Computed values

r2SCAN+rVV10 predicts that the reaction O-H* + Ru(dmpd)2 → O-Ru(dmpd)* + Hdmpd (Ru(dmpd)2 = bis(2,4-dimethylpentadienyl)ruthenium) at a full inhibitor layer of acetic acid (bound by AcOH + OH* → C2H3O2* + H2O; 0.7 per nm²) on methylated amorphous SiO2 with 2.8 Si-CH3/nm² and 1.4 OH/nm² (model of SiOCH) (1.45 nm² cell) (remark: not checked against measurements; one patch of a glass that a learned potential made; the slab may have a lower form) has a ΔE_rxn (separated reactants → adsorbed products) of 1.69 eV and a reaction energy including product desorption, relative to the separated reactants of 1.62 eV.

r2SCAN+rVV10 predicts that a single Au adatom on a pseudomorphic Au overlayer one atomic layer thick on W(110) (remark: the added element's arrangement is assumed) has a d_min(adatom–Au) at the lowest-energy adsorption site of 2.68 Å, a had at the global-minimum site (zero at the clean surface's outermost atom) of 2.01 Å, a q_Bader at the most stable adsorption site of -0.14 e and a size of the adatom's Hirshfeld spin moment at its lowest-energy binding site of 0.00 μ_B.

r2SCAN on r2SCAN+rVV10 geometries gives a Cl atom (bonded to Al of the surface) of reacted Si2Cl6 (split into Cl5Si2 (on Al and O) and Cl (on Al)) on bare α-Al2O3(0001) (coverage 0.73 per nm²) (remark: other products may be lower) a Q_Bader of Cl (ground state) of -0.78 e, a final-state partial charge on Cl from Bader analysis, including the charge of the core hole of -0.01 e and an increase in the adsorbate's Bader electron population with the core hole (an overestimate of the charge transfer) of 0.15.

optB86b-vdW on r2SCAN geometries predicts that a Zn-for-Ru substitution (Zn_Ru) in RuAl in Pm-3m (rich limits set by the pure elements or spontaneous vacancies, ignoring other compounds) (remark: not checked against measurements) has a solution energy of Zn under Ru-rich conditions, relative to bulk Zn of 0.42 eV and a solution energy of Zn under Al-rich conditions, relative to bulk Zn of -0.84 eV.

r2SCAN meta-GGA predicts that Ti replacing Sc at the Σ11(113)[1-10] symmetric tilt GB of L1_2-Al3Sc (one solute atom per 1.11 nm²) (remark: not checked against measurements) has an E_seg,min (from a substitutional site in bulk Al3Sc, negative if bound) of -0.18 eV.

ωB97M-V//ωB97X-D3(BJ) predicts that the gas-phase ion-pair formation e⁻ + Ru(EtCp)Me(CO) → RuMe(CO)⁺ + EtCp⁻ + e⁻ (remark: not checked against measurements) has a thermochemical threshold Eth(0 K) of 9.56 eV.

r2SCAN meta-GGA gives an O atom (bonded to 1 In, 1 Ga and 1 Zn; 3.56 Å from the defect) at interstitial H (charge +1; as a hydroxyl; nearest metals Zn at 2.3 Å, Ga at 2.4 Å, Zn at 2.7 Å, In at 2.8 Å and Ga at 2.9 Å) in amorphous In-Ga-Zn-O (In:Ga:Zn = 3:1:2) (remark: not checked against measurements; a learned potential made the glass; without the cell's charged background, about 0.2 eV higher per unit of positive charge; with the core hole its sign may differ) an O 1s XPS binding energy shift (initial-state approximation) referenced to the mean of all O sites in the defect-free film of -0.01 eV and a change in the atom's initial-state O 1s binding energy on introducing the defect of 0.30 eV.

r2SCAN meta-GGA predicts that an O atom (bonded to 2 In and 2 Zn; 2.93 Å from the defect) at an O vacancy holding one H (charge +1; as H on metal; the missing O was bonded to 2 In and 1 Ga; nearest metals In at 2.1 Å, In at 2.2 Å, Ga at 2.9 Å, Zn at 3.8 Å and Zn at 4.1 Å) in low-density a-InGaZnO4 model with ρ = 5.53 g·cm⁻³ (remark: such values missed their lab check; a learned potential made the glass) has a ¹⁷O NMR quadrupolar coupling parameter C_Q of -3.07 MHz and an EFG asymmetry parameter η of 0.84.

RPBE//r2SCAN+rVV10 gives the reaction H2O → OH* + H* (dissociative adsorption) on Ir(111) clean surface (1.02 nm² cell) (remark: r2SCAN+rVV10 missed its lab check on barriers) an activation energy with respect to the adsorbed reactant of 0.90 eV, a TS energy vs. separated reactants of 0.87 eV and a reverse activation energy of 0.42 eV.

rev-vdW-DF2 gives Co(CH3NC(CH3)NCH2) adsorbed on Co/Si-terminated CoSi(100) precovered with 6.8 SiCl per nm² (1.17 nm² cell) (remark: the layer has a lower arrangement that the search missed) a net Bader charge of the adsorbate of -0.72 e, an adsorbate-induced work function change of -0.62 eV and a highest harmonic wavenumber of the adsorbate of 3064 cm^-1.

CCSD(T)//ωB97X-D3(BJ) gives the gas-phase dissociation HfCl3I → HfCl2I + Cl (remark: not checked against measurements) a bond dissociation energy at 0 K of 5.19 eV.

scalar-relativistic MP2 predicts that a homonuclear pair of neutral osmium atoms in isolation (lowest electronic state found, relative to the separate atoms) (remark: not checked against measurements) has a pair interaction energy at an interatomic distance of 0.45 Å of 7592.7 eV and a pair interaction energy at an interatomic distance of 0.5 Å of 5334.2 eV.

transition-state theory on ωB97M(2)//PBE0-D3(BJ) predicts that the gas-phase reaction Zn(OMe)2 + NH3 → Zn(NH2)(OMe) + MeOH (remark: not checked against measurements; the saddle lies below the separated products; the reactants first form a complex; the barrier from the reactants' complex may be much higher) has a base-10 logarithm of the per-molecule reaction rate in s⁻¹ at 200 °C and p(co-reactant) = 100 Pa of 3.1, a base-10 logarithm of the per-molecule reaction rate in s⁻¹ at 300 °C and p(co-reactant) = 100 Pa of 3.0 and a base-10 logarithm of the per-molecule reaction rate in s⁻¹ at 400 °C and p(co-reactant) = 100 Pa of 3.0.

DFT-LDA predicts that calcium- and oxygen-doped cubic rocksalt Al0.67Sc0.33N (2.08% of cation sites and 2.08% of anion sites, respectively) (stress-free, one quasi-random Al31Sc16CaN47O cell) (remark: the same calculation in r2SCAN+rVV10 missed its lab check) has an energy difference from the wurtzite phase, E − E_wurtzite of 18.2 meV per formula unit.

harmonic transition-state theory on r2SCAN+rVV10//rev-vdW-DF2 gives the reaction Al(CH3CH(CH2)CH3)2* + TiCpCl3* → Al(CH3CH(CH2)CH3)2Cl* + TiCpCl2* on Al-terminated Al3Ti(110) (remark: the same calculation in rev-vdW-DF2 missed its lab check on barriers; may include the slab's own magnetism; the program warned about an electronic state; a lower minimum lies just before the saddle) a 200 °C forward rate constant per site at unit coverages, log10(k/s⁻¹) of 11.1, a 300 °C forward rate constant per site at unit coverages, log10(k/s⁻¹) of 11.1 and a 400 °C forward rate constant per site at unit coverages, log10(k/s⁻¹) of 11.1.

r2SCAN molecular dynamics predicts that the recoil ejection of GeH2 from the surface of Si0.5Ge0.5(100)-(2×1):H surface (initially one H per dimer atom) with HF added at a coverage of 0.8 nm⁻² (kick along the outward normal to the group GeH2 as a whole, which has 1 Ge-Si and 1 Ge-Ge bonds to the surface and whose Ge lies 1.38 Å below the highest atom, 1.22 nm² cell at 0 K, one trajectory after a recoil of 5.391 eV) has a GeH2 restoring force (t = 14.8 fs) of 2.69 eV/Å, a GeH2 restoring force (t = 29.8 fs) of 3.23 eV/Å, a GeH2 restoring force (t = 50.8 fs) of 2.97 eV/Å, a GeH2 restoring force (t = 85.3 fs) of 1.12 eV/Å, a GeH2 restoring force (t = 154.3 fs) of 0.35 eV/Å and a GeH2 restoring force (t = 289.3 fs) of 0.03 eV/Å.